formula, theory, remark, result
I4/mcm Co2B(101) on R-3m SrZrN2(10-14), r2SCAN+rVV10 with HSE06 band edges, this method failed a lab check: a barrier's change between two metals on one substrate, electron barrier 0.07 eV; hole barrier 1.08 eV
Al₃Sc(111)/TiO2-terminated cubic perovskite-type SrTiO₃(001) stack, r2SCAN+rVV10 with HSE06 band edges, -, electron barrier 0.07 eV
PtSe₂ monolayer on a Pt(111) electrode, r2SCAN+rVV10 with HSE06 band edges, "this method failed a lab check: a barrier's change between two contacts, against spectra", electron barrier 1.178 eV; hole barrier 0.563 eV
CrB on diamond(110), r2SCAN with HSE06 band edges, this method failed its lab check, electron barrier 4.36 eV; hole barrier 0.94 eV
TaSn₂ on SiGe(100), r2SCAN with HSE06 band edges, this method failed its lab check, electron barrier 0.73 eV; hole barrier 0.31 eV
Zr₂Rh on AlGaAs₂(001), r2SCAN with HSE06 band edges, this method failed its lab check, electron barrier 0.89 eV; hole barrier 0.85 eV
Cmcm CrB(010) on C2/m Al2O3(100), r2SCAN+rVV10 with HSE06 band edges, this method failed a lab check: a barrier's change between two metals on one substrate, electron barrier 1.98 eV; hole barrier 4.66 eV
GdB₆ on 4H-SiC(0001̄), r2SCAN with HSE06 band edges, this method failed its lab check; 4f levels left out, electron barrier 2.85 eV; hole barrier 0.29 eV
Ag(001)/Si₃N₄(0001) (α-silicon nitride type) stack, r2SCAN+rVV10 with HSE06 band edges, -, electron barrier 4.00 eV
Mo₂B on ZnSe(001), r2SCAN with HSE06 band edges, this method failed its lab check, electron barrier 1.76 eV; hole barrier 0.53 eV
LaNi₃ on InAlAs₂(001), r2SCAN with HSE06 band edges, this method failed its lab check, electron barrier 0.13 eV; hole barrier 1.23 eV
Y3Au2 on BeTe(001), r2SCAN with HSE06 band edges, this method failed its lab check, electron barrier 0.98 eV; hole barrier 1.43 eV
orthorhombic VB(001) deposited on hexagonal WSe₂(0001), r2SCAN+rVV10 with HSE06 band edges, this method failed a lab check: a barrier's change between two metals on one substrate, electron barrier 0.39 eV; hole barrier 1.02 eV
Pb on 6H-SiC(0001̄), r2SCAN with HSE06 band edges, this method failed its lab check, electron barrier 2.50 eV; hole barrier 0.40 eV
hexagonal WC(101̄0) deposited on tetragonal Sr₂TiO₄(001), r2SCAN+rVV10 with HSE06 band edges, this method failed a lab check: a barrier's change between two metals on one substrate, electron barrier 2.41 eV; hole barrier 1.13 eV
HfSe₂ monolayer on a W(110) electrode, r2SCAN+rVV10 with HSE06 band edges, "this method failed a lab check: a barrier's change between two contacts, against spectra", electron barrier 0.25 eV; hole barrier 0.886 eV
orthorhombic TiSi(110) deposited on cubic AgCl(100), r2SCAN+rVV10 with HSE06 band edges, this method failed a lab check: a barrier's change between two metals on one substrate, electron barrier 0.62 eV; hole barrier 1.74 eV
Cu(111)/BN(110) (zinc blende type) stack, r2SCAN+rVV10 with HSE06 band edges, -, electron barrier 2.67 eV
Pt₂Sn₃ on O-terminated diamond(111), r2SCAN with HSE06 band edges, this method failed its lab check, electron barrier 4.14 eV; hole barrier 1.16 eV
δ-Ni₂Si(001) deposited on orthorhombic Ca₂Sn(100), r2SCAN+rVV10 with HSE06 band edges, this method failed a lab check: a barrier's change between two metals on one substrate, electron barrier 0.20 eV; hole barrier 0.18 eV
NbGe2 on N-terminated diamond(110), r2SCAN with HSE06 band edges, this method failed its lab check, electron barrier 2.89 eV; hole barrier 2.41 eV
Sb(0001)/orthorhombic perovskite-type LaScO₃(001) stack, r2SCAN+rVV10 with HSE06 band edges, -, electron barrier 3.47 eV
PdAs2 on GaN(000-1), r2SCAN with HSE06 band edges, this method failed its lab check, electron barrier 2.39 eV; hole barrier 0.76 eV
Mo(110)/rock salt-type KBr(001) stack, r2SCAN+rVV10 with HSE06 band edges, -, electron barrier 1.39 eV